Computed values

Pb2Mg2Se3Te(010) surface in P1, 10.4 Å film by DFT-HSE06 (remark: doubtful: the cell's symmetry or starting geometry may have kept it from a lower structure) -> surface energy σ 0.38 J m⁻²